Rb2AgCdCl5 [Cmc21]; r2SCAN+rVV10 shifted to the HSE06 gap; photon energy hν at the 1 per micron onset of direct absorption: 4.21 eV; calculated absorption edge offset above Eg: 0.53 eV; photon energy hν at the 10 per micron onset of direct absorption: 5.49 eV; 589 nm absorption coefficient due to k-conserving transitions: 0.00 per μm; η_max of an ideal 0.5 μm thick solar cell (direct transitions only): 0.2 %
Cu2O(SeO3) [P21/c]; r2SCAN; elastic constant C44: 38.0 GPa; elastic constant C55: 18.5 GPa; elastic constant C66: 35.2 GPa; elastic constant C15: 4.2 GPa; elastic constant C25: 1.6 GPa; elastic constant C35: 1.2 GPa
K2WO2F4 [C2/m]; r2SCAN; K 3p electron count per atom (filled states): 6.0; centroid of the occupied K 3p PDOS (E_VBM = 0): -11.23 eV; W 5d electron count per atom (filled states): 3.0; centroid of the occupied W 5d PDOS (E_VBM = 0): -4.48 eV; O 2p electron count per atom (filled states): 4.9; centroid of the occupied O 2p PDOS (E_VBM = 0): -1.04 eV
Y2NiPd [P21/m]; r2SCAN; intraband plasma frequency: 3.58 eV; rms Fermi velocity ⟨v_F²⟩^(1/2): 3.83 ×10⁵ m/s; figure of merit ρ0λ: 15.4 ×10⁻¹⁶ Ω m²; minimum plasma energy ħω_p: 2.85 eV; Drude plasma energy (maximum over directions): 4.08 eV; resistivity scaling figure of merit ρλ for the best axis: 12.4 ×10⁻¹⁶ Ω m²
NiNb3(PO4)6 [P1]; r2SCAN+U; O 2p electron count per atom (filled states): 5.0; centroid of the occupied O 2p PDOS (E_VBM = 0): -3.25 eV
LiSrMnCl6 [C2]; r2SCAN+U+rVV10; hull distance: 49 meV atom⁻¹; theoretical density: 2.76 g/cm3
Ca2FeAl2Si4BO16 [P-1]; r2SCAN+U; Pugh ratio (K/G): 1.75; longitudinal sound velocity: 8.14 km s⁻¹; transverse speed of sound: 4.63 km s⁻¹; average elastic wave velocity vm: 5.15 km s⁻¹; characteristic Debye temperature Θ: 693 K; glass limit of κ_lat: 2.0 W m⁻¹ K⁻¹
Fe8O9 [P-1]; r2SCAN+U; Pugh ratio (K/G): 2.31; longitudinal sound velocity: 6.72 km s⁻¹; transverse speed of sound: 3.52 km s⁻¹; average elastic wave velocity vm: 3.94 km s⁻¹; characteristic Debye temperature Θ: 535 K; glass limit of κ_lat: 1.6 W m⁻¹ K⁻¹